DFT results

trigonal Nb$_3$CO$_2$ (P$\bar{3}$m1) | MACE-MPA-0 (machine-learned potential) | enthalpy of formation: -1.36 eV atom⁻¹